Calculated properties

Within DFT (r2SCAN), an O atom (bonded to 2 In and 1 Ga; 2.55 Å from the defect) at an O vacancy holding one H (charge +1; as H on metal; the missing O was bonded to 2 In and 1 Ga; nearest metals Ga at 1.7 Å, In at 2.1 Å, Zn at 3.3 Å, In at 3.4 Å and In at 3.6 Å) in reduced-density amorphous InGaZnO4 (ρ = 4.75 g cm⁻³) (remark: such values missed their lab check; a learned potential made the glass; includes a lasting rearrangement of the glass) is found to have a NQCC C_Q for ¹⁷O of 6.16 MHz and an asymmetry parameter of the nuclear quadrupole interaction of 0.04.